Computed values

According to r2SCAN-D4//ωB97X-D3(BJ), the gas-phase dissociative electron attachment e⁻ + BCl(OiPr) → BCl⁻ + OiPr (remark: not checked against measurements) has a thermochemical threshold energy at 0 K of 4.23 eV.